Simulation summary

We ran MACE-MPA-0 (machine-learned potential) on Ba4SbCl5 in Immm and found that its lowest optical phonon frequency at Γ (imaginary shown as negative) is 40.32 cm⁻¹.

When CdMn2ZrO6 in R3 is calculated with OFR2, the maximum site-projected spin moment is 4.349 μ_B.

We ran r2SCAN on NaCuHgSnSe4 in I-4 (remark: without LO-TO splitting) and found that its top zone-centre optical mode is 231 cm⁻¹.

When La2Zr3Zn2 in R3m is calculated with r2SCAN, the volume per atom is 25 A^3/atom.

We ran LDA on Zr2GaN in Cm and found that its mean density of states in a window of roughly ±0.4 eV centred on E_F is 0.391 states/eV per atom.

We ran MACE-MPA-0 (machine-learned potential) on LaRh2Pd4 in I4/mmm and found that its lowest optical phonon frequency at Γ (imaginary shown as negative) is 68.70 cm⁻¹.

We ran r2SCAN on Hf2ZrAl3 in Cmmm and found that its density ρ is 7.785 g/cm^3, its average nearest-neighbour interatomic distance is 2.961 Å, its lattice constant a is 4.244 Å, its b-axis lattice constant is 12.77 Å, its c is 4.167 Å and its mean distance d_avg of the 12 nearest atoms from the Al site is 2.985 Å.

We ran PET-OMat-S (machine-learned potential) on Mg2CdSc6Hg3 in Cmmm (remark: without LO-TO splitting) and found that its top zone-centre optical mode is 266 cm⁻¹.

When InAlSb2 in P-4m2 (at 1 GPa) is calculated with SevenNet-l3i5 (machine-learned potential), the volume per atom is 32 A^3/atom.

When BiSbAlS4Cl in Cm is calculated with v2-sregTM (remark: doubtful), the m_h* (harmonic average over directions) is 0.772 m0.

We ran PET-OMat-S (machine-learned potential) on In2AlPSb2 in Cm and found that its Debye temperature from elastic constants is 243.9 K.

When Pt5Au in P4/mmm is calculated with HSE06, the lowest optical phonon frequency at Γ (imaginary shown as negative) is 52.49 cm⁻¹.